Simulation summary

Within r2SCAN, Sb(SO4)F (space group Cc) is found to have a D_calc of 3.56 g cm⁻³, an energy above the lowest-energy combination of other phases of -19 meV/atom and an E_coh of 4.13 eV atom⁻¹.